## Ba2MgS2Cl2 (I4/mmm)
GW (G₀W₀@HSE06) results
theoretical band gap Eg: 4.3 eV

## MnKS₂ (I4̄m2)
PET-OMat-S (machine-learned potential) results
remark: not the ground state; without LO-TO splitting
ω_max(Γ): 311 cm^-1

## RuCaSr₂O₆ (I4/m)
DFT (PBEsol) results
minimum optical phonon frequency ω_min at the Γ point (imaginary modes negative): -53.47 cm^-1

## Sr2PdPtBi2 (Pc)
SOGGA results
DOS near EF (about ±0.4 eV): 0.441 states/eV per atom

## BSiPN₄ (R3)
DFT (PBEsol) results
V/N: 12 A^3/atom

## AlZn₃Ni₃ (R3̄m)
r2SCAN+rVV10 results
formation energy per atom: -0.3 eV per atom

## Cd₃Zr₂ (P4/nmm)
HSE12s results
remark: doubtful
DOS near EF (about ±0.2 eV): 0.583 states/eV per atom

## Au₅Fe (Cmmm), using the PdAu₅ cell parameters
DFT (PBEsol) results
minimum optical phonon frequency ω_min at the Γ point (imaginary modes negative): 63.36 cm^-1

## cinnabar (HgS) (P3₂21), biaxially strained by +0.8% in the (112̄0) plane
HSE06+D3(BJ) results
minimum optical phonon frequency ω_min at the Γ point (imaginary modes negative): 32.50 cm^-1

## Mn₃MgSeSTe₂ (Pm)
HSE06 hybrid DFT results
remark: not the ground state
theoretical band gap Eg: 1.6 eV

## Mg3AuAg2 (P4/mmm)
vdW-DF results
formation energy per atom: -0.4 eV per atom

## ZnCd₃S₄ (P4̄3m)
HSE06 hybrid DFT results
theoretical band gap Eg: 2.4 eV

## AuAgY₂Ba₂Se₂Te₄ (Amm2)
DFT (PBEsol) results
electron band mass: 0.60 m_e

## Mg₃CdS₂Te₂ (Pm), biaxially strained by -0.75% in the (001) plane
r2SCAN meta-GGA results
static dielectric constant ε0: 8

## Au₂YGe₂ (I4/mmm), 3 GPa
PET-OMat-S (machine-learned potential) results
minimum optical phonon frequency ω_min at the Γ point (imaginary modes negative): 21.23 cm^-1

## V4C3 (Cmmm)
r2SCAN+SOC results
DOS near EF (about ±0.2 eV): 0.575 states/eV per atom